Computed values

## Li3PdPt2 (P-3m1, No. 164)
DFT (r2SCAN) results
total magnetic moment per atom: 0.00 μB per atom

## Te2IBr (C2/m, No. 12)
HSE06+D3 results
total magnetic moment per atom: 0.00 μB per atom

## Ra2SiO4 (Pnma, No. 62)
DFT (r2SCAN) results
total magnetic moment per atom: 0.00 μB per atom

## Eu2OsRh4B4 (Fmmm)
DFT (r2SCAN) results
total magnetic moment per atom: 1.19 μB per atom

## K2PtBr4 (P4/mmm, No. 123)
rev-vdW-DF2 results
total magnetic moment per atom: 0.00 μB per atom

## LiScPdSn (F-43m, No. 216)
r2SCAN+rVV10 results
total magnetic moment per atom: 0.00 μB per atom

## Zr2BP (R-3m)
DFT (r2SCAN) results
total magnetic moment per atom: 0.00 μB per atom

## Ba3CaBr8 (P-43m, No. 215)
r2SCAN+rVV10 results
total magnetic moment per atom: 0.00 μB per atom

## Fe2PdGe (P4/mmm, No. 123)
DFT (r2SCAN) results
total magnetic moment per atom: 1.43 μB per atom

## MgZnC (F-43m, No. 216)
DFT (r2SCAN) results
total magnetic moment per atom: 0.00 μB per atom

## ZnSiP2 (P-4m2, No. 115)
DFT (r2SCAN) results
total magnetic moment per atom: 0.00 μB per atom

## NaMnBi (P6_3mc, No. 186)
r2SCAN+rVV10 results
total magnetic moment per atom: 0.00 μB per atom